Within r2SCAN, Mn$_{3}$PaSe$_{6}$ (manganese protactinium selenide) (R3) is found to have a spontaneous magnetization of 0.68 T and a spin polarisation at the Fermi level of 100 %.
Within r2SCAN, Y$_{2}$ThRu$_{3}$ intermetallic (P-3m1) is found to have a volume of 20 Å³ per atom.
BSeF (R3m) was studied in r2SCAN+rVV10 shifted to the HSE06 gap, where its real part of the refractive index at 589 nm with the electric field perpendicular to c equals 2.35 and its c-axis refractive index at 589 nm equals 1.80.
Ca$_{6}$ZnGa$_{3}$ intermetallic (P2$_{1}$/m) was studied in r2SCAN, where its average QTAIM charge of Ca equals 1.23 e, its average QTAIM charge of Zn equals -2.00 e and its average QTAIM charge of Ga equals -1.79 e.